Calculated properties

## HfPd (Pm-3m)
r2SCAN results
density: 13.06 g/cm³
energy above competing phases: 87 meV/atom
cohesive energy: 5.83 eV/atom
states at Fermi level: 0.83 per eV per atom

## hexagonal Tl3(CO3)F (P63/m, hexagonal)
r2SCAN results
density: 7.82 g/cm³
energy above competing phases: 6 meV/atom
cohesive energy: 4.29 eV/atom

## triclinic Cr2SeS2 (P1, triclinic)
r2SCAN results
density: 4.51 g/cm³
energy above competing phases: 8 meV/atom
cohesive energy: 4.05 eV/atom

## SrPdTl2 (Cmcm)
r2SCAN+rVV10 results
density: 9.93 g/cm³
energy above competing phases: -29 meV/atom
cohesive energy: 3.27 eV/atom
states at Fermi level: 0.50 per eV per atom